- NbHfSi2C4 (P3m1): DFT-PBEsol bulk elastic modulus 188 GPa
- Zr2SiSb3 (P-4m2): DFT-PBEsol resistivity ρ at 300 K 25.6 μΩ cm
- ZnCu4Hf (F-43m): DFT (r2SCAN) volume 13.4 Å³ per atom
- PtSrBaSi (R3m): MACE-MPA-0 (machine-learned potential) minimum optical phonon frequency ω_min at the Γ point (imaginary modes negative) 58.38 cm^-1